{"compound": "bare (0001)-oriented cobalt surface", "system": "surface Co atom (bonded to 9 Co, and to F of the adsorbate; level with the adsorbate-free surface's top heavy atom; one of 6 alike) beside reacted NF3 (split into N (on Co) and 3 × F (on Co)), coverage 1.19 per nm²", "method": "r2SCAN+rVV10", "remark": "other products may be lower", "shortest bond length Co-Co [Å]": 2.40, "longest bond length Co-Co [Å]": 2.57, "bond length Co-F (to the adsorbate) [Å]": 2.01}